niobium beryllium carbide (Nb3BeC) (space group Cmcm, #63)
functional: r²SCAN+rVV10
r2SCAN+rVV10 work of adhesion to GaN(10−10): 3.51 J/m^2
r2SCAN+rVV10 wetting ratio with GaN(10−10): 0.56